First-principles data

We ran r2SCAN on HSE06 geometries on the La_Hf-Cuᵢ associate in monoclinic HfO₂ (space group P2₁/c) (charge -1, spin 1/2, about C1 symmetry, nucleus: Hf with 7 O at 2.10 to 2.26 Å and 1 Cu at 2.69 Å, 2.69 Å from the atom with the most spin) (remark: this charge is never the stable one) and found that its integrated spin magnetization in the atom's Voronoi volume is 0.095 electrons.